zinc-blende cadmium sulfide, P_i
functional: r²SCAN with HSE06 band edges
remark: a lower state may be missing; an unsure finite-size correction; a charge may not be stable
trap level E_t − E_v (+3/+2): 0.64 eV
trap depth E_c − E_t (+3/+2): 1.46 eV

GaP (gallium phosphide), W_Ga, in its lowest form at each charge
functional: HSE06
remark: not checked against measurements
trap level E_t − E_v (+1/0): 1.07 eV
pressure coefficient of ε(+1/0) − E_V: -14 meV/GPa
∂(E_CBM − ε(+1/0))/∂P: -6 meV/GPa

monoclinic gallium oxide, substitutional vanadium on the Ga site, on the 4i site with 6 O neighbours at a mean 2.00 Å
functional: DD-RSH-CAM
remark: less sure for a partly filled d or f shell; the host's gap may be too wide; this method missed its lab check
trap level E_t − E_v (+2/+1): 1.31 eV
trap depth E_c − E_t (+2/+1): 4.43 eV
trap level E_t − E_v (+1/0): 2.79 eV
trap depth E_c − E_t (+1/0): 2.95 eV

In substitutional at the Sn site of freestanding single-layer SnO
functional: r²SCAN+rVV10
remark: such values missed their lab check
trap level E_t − E_v (+1/0): 0.23 eV
trap depth E_c − E_t (+1/0): 3.18 eV
(+1/0) transition level referenced to vacuum: -5.62 eV
trap level E_t − E_v (0/−1): 1.55 eV
trap depth E_c − E_t (0/−1): 1.87 eV
(0/-1) transition level referenced to vacuum: -4.30 eV

extra Bi atom in OSG (SiCOH) in which one quarter of the bridges are CH2, mean over cells' lowest sites
functional: r²SCAN
remark: not checked against measurements; the glass is a bond-switching model; inside a band
trap level E_t − E_v (+3/+2): -0.69 eV

monoclinic zirconia (space group P21/c, No. 14), Ta_i
functional: HSE06
remark: a lower state may be missing; spin-orbit coupling matters here, and is left out; less sure for a partly filled d or f shell; an unsure finite-size correction; the host's gap may be too narrow; this method missed its lab check
trap level E_t − E_v (+5/+4): 2.35 eV
trap depth E_c − E_t (+5/+4): 2.92 eV

cubic boron arsenide, nearest-neighbor V_B–H_i pair, in its lowest form at each charge
functional: DD-r²SCAN
remark: not checked against measurements
trap level E_t − E_v (−1/−2): 1.12 eV
pressure coefficient of ε(-1/-2) − E_V: 7 meV/GPa
∂(E_CBM − ε(-1/-2))/∂P: -14 meV/GPa

zinc-blende GeSi (space group F-43m), Zn on Si's site
functional: DD-RSH-CAM
remark: may be too deep
trap level E_t − E_v (0/−1): 0.36 eV
trap depth E_c − E_t (0/−1): 0.65 eV
trap level E_t − E_v (−1/−2): 0.63 eV
trap depth E_c − E_t (−1/−2): 0.37 eV

diamond-cubic Ge (space group Fd-3m), Cr on Ge's site, net spin 2 μB at charge 0 and 3 μB at charge -1
functional: r²SCAN
remark: may be a broken-symmetry spin state; this method missed its lab check
trap level E_t − E_v (0/−1): 0.32 eV
trap depth E_c − E_t (0/−1): 0.13 eV
experimental value: Ge (Fd-3m): defect level above the valence band 0.12 eV (for Cr, 300 K, acceptor)

InGaZnO4 (space group P2/m), Mg on Zn's site next to a vacancy of O, with its cations ordered, on the O site with 3 In + 1 Zn neighbours at a mean 2.12 Å, net spin 0 μB at charge +2 and 1 μB at charge +1
functional: r²SCAN
remark: one charge is never the lowest (negative U); the pair isn't bound at some charges; this method missed its lab check
trap level E_t − E_v (+2/+1): 1.62 eV
trap depth E_c − E_t (+2/+1): 0.17 eV

2H-tungsten disulfide, Si_W
functional: r²SCAN+rVV10 with HSE06 band edges
trap level E_t − E_v (0/−1): 0.50 eV
trap depth E_c − E_t (0/−1): 1.08 eV
trap level E_t − E_v (−1/−2): 0.87 eV
trap depth E_c − E_t (−1/−2): 0.71 eV

Si (silicon), Mg_Si, in its lowest form at each charge
functional: r²SCAN
remark: the spin is unsure
trap level E_t − E_v (+1/0): 0.05 eV
pressure coefficient of ε(+1/0) − E_V: -5 meV/GPa
∂(E_CBM − ε(+1/0))/∂P: -13 meV/GPa
experimental value: Si (Fd-3m): defect level below the conduction band 107.5 meV (for Mg, donor, optical ionisation energy)